Simulation summary

Calculations on K4WO5 (I4) (+2% biaxial strain in the (110) plane, other dimensions held) with HSE06 yield a calculated bandgap of 4.54 eV.